Calculated properties

## Ge2Si (#44), ε_[001] = -1.5%, uniaxial
GFN1-xTB (tight binding) results
cell volume per atom: 23 Å³/atom